DFT results

formula & symmetry & case & theory & remark & result \\
\hline
scandium monosilicide (ScSi) & Cmcm & $\mathrm{Va_{Sc}}$ center & RPBE + transition-state theory with r2SCAN vibrations & the same calculation in r2SCAN missed its lab check on diffusion in compounds & log10 of the defect diffusion coefficient along the a axis in cm²/s at 300 °C -19.6 \\
monoclinic ZrO$_2$($\bar{1}$11) hydroxylated to 4.5 bridged OH groups/nm² & - & surface O atom (bonded to Zr, and to Hf of the adsorbate; 0.4 Å above the adsorbate-free surface's top heavy atom) beside the adsorbed product of the step O-H* + O-Hf(C5H5)(NMe2)2* → (O)2Hf(C5H5)(NMe2)* + HNMe2 (earlier: HfCp(NMe2)3 binds at O-H and loses NMe2 as HNMe2), coverage 0.75 per nm² & PBEsol ΔSCF on r2SCAN+rVV10 geometries & its lab check passed, but had no case like this; the product may have lower forms & BE(O 1s) relative to E$_{vac}$ of the surface prior to adsorption (single-line experimental calibration) 534.42 eV; O 1s chemical shift referenced to the substrate's own O 1s line -0.41 eV \\
reaction Ti(N(CH3)2)2Cl2* → Ti(N(CH3)2)2Cl* + Cl* on Al-terminated γ-TiAl(110) & - & - & r2SCAN+rVV10//rev-vdW-DF2 & this method puts whole depositions too far uphill; the slab's lower magnetic state isn't used & reaction energy at infinite separation of the adsorbed species 0.30 eV \\
electron-induced dipolar dissociation of gaseous Si$_2$H$_4$ into H⁻ and Si$_2$H$_3$⁺ & - & parent molecule: disilene & B2GP-PLYP-D3(BJ)//ωB97X-D3(BJ) & not checked against measurements & minimum energy thermochemically required for the reaction at 0 K 10.25 eV \\
a single Cu adatom on Mo(110) with Cr in a quarter of its top layer & - & - & DFT (PBEsol) & not checked against measurements; the added element's arrangement is assumed & activation energy for adatom hopping along the easiest direction 0.470 eV \\
gas-phase reaction SnCl3(OiPr) → SnCl3(OH) + propene & - & - & ωB97M(2)//PBE0-D3(BJ) & not checked against measurements & H$_{TS}$ − H$_{reactants}$ at 298 K, single step 227.8 kJ/mol \\
CN* on Si-terminated CoSi$_2$(111) & - & - & rev-vdW-DF2 & this method missed its lab check & formation energy referenced to gas-phase CH$_4$, NH$_3$ and H$_2$ 2.51 eV \\
gaseous SnI3 & - & name: tin triiodide & ωB97M-V without VV10//ωB97X-D3(BJ) & not checked against measurements & mean static electronic polarisability 23.4 Å^3 \\